Simulation summary

Compound	Symmetry	Theory	Result
ZnAt2	P63mc	r2SCAN+rVV10	crystal density 7.714 g/cm3; average nearest-neighbor distance 2.937 Å; lattice parameter a 4.164 Å; c-axis length 13.92 Å; mean bond length between the Zn site and its 6 nearest neighbours 2.937 Å
Ag2RuO5	I4mm	r2SCAN-L	calculated VBM–CBM gap 0.00 eV
Nb2Co7	C2/m	MGGAC	electronic density of states near the Fermi level (within about 0.2 eV) 0.999 states/eV per atom; electron spin polarization in an energy window around EF -44.91 %; largest on-site spin moment 1.717 μ_B
NiAuP	P4/nmm	DFT (r2SCAN)	formation enthalpy -0.06 eV atom⁻¹